Calculated properties

InGaZnO4 (IGZO) (space group P2/m), Mg substituting for Zn paired with a H interstitial, Ga and Zn ordered in rows, charge +1, atom: Mg with 5 O at 1.94 to 2.16 Å, part of the defect
functional: HSE06 ΔSCF on r²SCAN geometries
remark: such values missed their lab check, which had only other elements; the frozen core may make Mg's shifts 10 to 20% too large
Mg 2p binding energy minus that of magnesium substituting for zinc in charge state 0: 0.67 eV

MgO (magnesia), O-site vacancy, charge +2, atom: Mg with 5 O at 1.95 to 2.07 Å, 2.3 Å from the defect
functional: PBEsol ΔSCF on r²SCAN geometries
remark: such values missed their lab check, which had only other elements; the frozen core may make Mg's shifts 10 to 20% too large
Mg 2p binding energy shift with respect to the pristine bulk: 1.00 eV

alpha-quartz SiO2 (space group P3221), Mg on Si's site next to S on O's site, charge 0, atom: Mg with 4 O at 1.85 to 2.20 Å, part of the defect
functional: r²SCAN ΔSCF
remark: such values missed their lab check, which had only other elements; the frozen core may make Mg's shifts 10 to 20% too large
Mg 2p binding energy minus that of magnesium substituting for silicon in charge state -2: 4.03 eV
Mg 2p BE shift due to initial-state effects, relative to the Mg-on-Si defect at q = -2: 4.02 eV
final-state contribution to the Mg 2p core-level shift relative to Mg on the Si site in charge state -2: 0.01 eV